First-principles data

According to BEEF-vdW, on RPBE's structures, the (100) surface of FeSi-type RuSi in P213 has an adsorption energy of H by BEEF-vdW of -0.17 eV.

At the BEEF-vdW, on RPBE's structures level, a (11-1)-oriented ScHf5S8 surface in Cm (slab: large) shows an adsorption energy of H by BEEF-vdW of -0.11 eV.

At the BEEF-vdW, on RPBE's structures level, a (10-14)-oriented TiTaC2 surface in R-3m (slab: large) shows an adsorption energy of H by BEEF-vdW of 0.15 eV.

According to BEEF-vdW, on RPBE's structures, a (10-10)-oriented Rh6Sn5B2 surface in P-62m (slab: large) has an adsorption energy of H by BEEF-vdW of -0.18 eV, an adsorption energy of CH3 by BEEF-vdW of 0.77 eV and an adsorption energy of H less that of CH3 by BEEF-vdW of -0.96 eV.